At the r2SCAN+U level, rock-salt NiO shows a TO phonon frequency at Γ of 390 1/cm. As measured, it has a zone-centre TO phonon of 387 cm⁻¹ (298 K, neutron scattering). According to PBE0, LiGdF4 in I41/a has a theoretical electronic band gap of 10.76 eV.